| Crystal | Symmetry | Functional | Remark | Result |
|---|---|---|---|---|
| monoclinic Mo4Se5Te3 | Pm | r2SCAN+D3(BJ) | - | lattice constant a 5.849 Å; lattice constant b 3.386 Å; lattice constant c 13.56 Å |
| SrGeV2O8 | C2/m | SCAN+rVV10 | doubtful: it includes the strain energy of another functional's geometry | energy of formation -2.65 eV per atom |